Simulation summary

[rev-vdW-DF2] amorphous SiO2 with 4.1 OH per nm², band of the Si-O stretch of O bonded to Mo and Si (mixed with the antisymmetric Mo-O stretch of O bonded to Mo and Si; one mode per cell) at the reacting site after the step O-H* + O-MoOCl3* → (O)2MoOCl2* + HCl (earlier: MoOCl4 binds at O-H and loses Cl as HCl), 1.5 nm² cell (remark: not checked against measurements; one small patch, and a learned potential made the glass; the product may have lower forms): infrared band strength per cell for out-of-plane polarisation = 36 km/mol